First-principles data

Formula, Space group, System, Theory, Remark, Result
Nb5MoPt4, P4/mmm, -, r²SCAN, -, mean density of states in a window of roughly ±0.2 eV centred on E_F 0.942 states/eV per atom
Pb2HgSnS4, Pmm2, -, SevenNet-0 (machine-learned potential), -, formation enthalpy -0.35 eV/atom
tetragonal K2SeF2Cl4, I4/mmm, -, DD-RSH-CAM, -, calculated band gap 4.81 eV
trigonal NbW3Se7Te, P3m1, "ε_[1-100] = +3%, uniaxial", HSE06+D3(BJ), -, mean density of states in a window of roughly ±0.4 eV centred on E_F 0.195 states/eV per atom; strain energy per atom 7.410 meV atom⁻¹; uniaxial stress σ (positive in tension) 4.763 GPa
rhombohedral Cd2Zn3STe4, R3m, sheared by +6.75% between the [1-100] and [11-20] axes, MACE-MPA-0 (machine-learned potential), -, strain energy per atom 5.516 meV atom⁻¹; stress in shear 0.852 GPa
orthorhombic C5BCl2MnO5, Fdd2, under 2 GPa pressure, r2SCAN+D3(BJ), -, calculated band gap 4.00 eV
trigonal Ga2NSb, P3m1, under 5 GPa pressure, WC, -, calculated band gap 0.00 eV
triclinic Al2SSeTe, P1, "P1 chemical order, 52% hetero-pairs", MS2, doubtful: it includes the strain energy of another functional's geometry, formation enthalpy -0.85 eV/atom
Co4ZnAl3, P4/mmm, -, r²SCAN, -, calculated density 7.033 g cm⁻³; mean NN distance 2.431 angstrom; lattice parameter a 2.824 angstrom; unit cell dimension c 11.31 angstrom; mean bond length between the Al site and its 8 nearest neighbours 2.440 angstrom
C40 vanadium disilicide, P6_222, -, DFT-LDA, -, mean density of states in a window of roughly ±0.2 eV centred on E_F 0.584 states/eV per atom
tetragonal Sr4Au3Sb, I4/mmm, "(001) biaxial strain, ε = -1%", r²SCAN, -, "mean density of states in a window of roughly ±0.2 eV centred on E_F 0.548 states/eV per atom; strain energy per atom 1.391 meV atom⁻¹; average in-plane normal stress (+ tensile, − compressive) -0.795 GPa"
triclinic CoNi2Sb8, P-1, -, GGA-PBEsol, -, volume 21.7 A^3/atom